Ag2HgBr4 (silver mercury bromide) (I-42m), (101) face, film 5.4 angstroms in thickness; LDA; electron affinity: 4.57 eV
In5N3P2 (R3m), (11-20) face, film 7.5 angstroms in thickness; r2SCAN; electron affinity: 4.60 eV
BaZnOS (Pca2_1), (110) face, film 10.2 angstroms in thickness; sX-LDA; electron affinity: 2.11 eV
SrMgSi (Pnma), (100) surface, 7.7 Å film; PBEsol; electron affinity: 3.35 eV
Ga5PAs2Sb2 (I-4m2), (100) face, film 6.2 angstroms in thickness; r2SCAN; electron affinity: 4.74 eV
β-RbCrCl3, (100) face, film 12.0 angstroms in thickness; HSE06 (remark: not the ground state); electron affinity: 2.02 eV
AlPSiS (P3m1), sheet, 2 layers; rVV10 (remark: doubtful); electron affinity: 5.04 eV
MgZn4S4Se (Imm2), (100) face, film 5.8 angstroms in thickness; PBEsol; electron affinity: 3.62 eV